At the r²SCAN+SOC level, a neutral Pd vacancy defect in Ba₆RhPd [No. 12] (32-atom cell, from the pure elements) (remark: doubtful: it includes the strain energy of another functional's geometry) shows an E_f of 1.16 eV.
At the HSE06 level, the (100) surface of Sr₃Ga₄ [No. 71] (8.6 Å film) shows an electronic density of states near the Fermi level (within about 0.2 eV) of 0.475 states/eV per atom.